Calculated properties

According to r2SCAN+rVV10, the band of the Si-O stretch of OH bonded to Si (the higher in wavenumber of 2 such; one mode per cell) at the reacting site before the step Hf-O-H* + SiMe3(NMe2) → Hf-O-SiMe3* + HNMe2 (earlier: HfCl4 binds at O-H and loses Cl as HCl, then H2O replaces the grafted group's Cl with OH, releasing HCl (three times)) on α-cristobalite SiO<sub>2</sub>(101) with a single-silanol density of 4.9 nm⁻² (A<sub>cell</sub> = 1.6 nm²) (remark: not checked against measurements) has an infrared intensity (per cell, field normal to the surface) of 77 km/mol.